Calculated properties

PBEsol+DMFT predicts that triclinic MnAu₂Ag₆ (P-1) (uniaxial strain ε = +2% along [100]) has a largest persistent d-electron local moment in the paramagnet of 3.839 μ_B and a maximum instantaneous local moment of a d shell of 3.914 μ_B.
PBEsol+DMFT gives tetragonal FePt₄Zn (P4/mmm) (ε_biax = -4.5% in the (001) plane) a largest persistent d-electron local moment in the paramagnet of 2.564 μ_B and a maximum instantaneous local moment of a d shell of 2.814 μ_B.
PBEsol+DMFT gives trigonal BaMoWO₆ (P312) a largest persistent d-electron local moment in the paramagnet of 1.710 μ_B and a maximum instantaneous local moment of a d shell of 2.112 μ_B.
PBEsol+DMFT gives orthorhombic Cr₃Fe (Cmcm) (ε_biax = -1.6% in the (001) plane) a largest persistent d-electron local moment in the paramagnet of 1.122 μ_B, a maximum instantaneous local moment of a d shell of 2.021 μ_B and a quasiparticle mass enhancement 1/Z of 2.109.
PBEsol+DMFT predicts that tetragonal Mn₂PtIn₃ (P4/mmm) has a largest persistent d-electron local moment in the paramagnet of 3.487 μ_B and a maximum instantaneous local moment of a d shell of 3.634 μ_B.
PBEsol+DMFT gives LaPdAl (P-6m2) a largest persistent d-electron local moment in the paramagnet of 0.014 μ_B, a maximum instantaneous local moment of a d shell of 0.712 μ_B and a quasiparticle mass enhancement 1/Z of 1.004.
PBEsol+DMFT predicts that cubic CaCoZn₃ (Pm-3m) has a largest persistent d-electron local moment in the paramagnet of 0.090 μ_B, a maximum instantaneous local moment of a d shell of 1.246 μ_B and a quasiparticle mass enhancement 1/Z of 1.124.
PBEsol+DMFT gives SrRuS3 (Pnma) a largest persistent d-electron local moment in the paramagnet of 0.486 μ_B, a maximum instantaneous local moment of a d shell of 1.574 μ_B and a quasiparticle mass enhancement 1/Z of 1.296.
PBEsol+DMFT gives LiSr2CuO4 (P4/mmm) (on the lattice of LiSr2AgO4) a largest persistent d-electron local moment in the paramagnet of 0.020 μ_B and a maximum instantaneous local moment of a d shell of 0.804 μ_B.
PBEsol+DMFT predicts that Ni8N (Fm-3m) (+1.5% uniaxial strain along [001], other dimensions held) has a largest persistent d-electron local moment in the paramagnet of 0.586 μ_B, a maximum instantaneous local moment of a d shell of 1.062 μ_B and a quasiparticle mass enhancement 1/Z of 2.452.
PBEsol+DMFT gives cubic WNi₄Al (F-43m) (lattice parameters set to WMn₄Al values) a largest persistent d-electron local moment in the paramagnet of 0.098 μ_B, a maximum instantaneous local moment of a d shell of 1.037 μ_B and a quasiparticle mass enhancement 1/Z of 1.367.
PBEsol+DMFT gives cubic VMn₃ (Pm-3m) a largest persistent d-electron local moment in the paramagnet of 0.791 μ_B, a maximum instantaneous local moment of a d shell of 2.176 μ_B and a quasiparticle mass enhancement 1/Z of 1.827.
PBEsol+DMFT gives orthorhombic TiPt₃Al₅ (Imm2) a largest persistent d-electron local moment in the paramagnet of 0.204 μ_B, a maximum instantaneous local moment of a d shell of 1.587 μ_B and a quasiparticle mass enhancement 1/Z of 1.086.
PBEsol+DMFT gives monoclinic Mn₂HfZr₂S₈ (C2/m) a largest persistent d-electron local moment in the paramagnet of 4.385 μ_B and a maximum instantaneous local moment of a d shell of 4.442 μ_B.
PBEsol+DMFT predicts that Ca2Y3TiO8 (Cm) has a largest persistent d-electron local moment in the paramagnet of 0.847 μ_B and a maximum instantaneous local moment of a d shell of 1.332 μ_B.
PBEsol+DMFT gives monoclinic Fe₃Ge₅Se₂Te₆ (Cm) a largest persistent d-electron local moment in the paramagnet of 1.855 μ_B, a maximum instantaneous local moment of a d shell of 2.322 μ_B and a quasiparticle mass enhancement 1/Z of 2.688.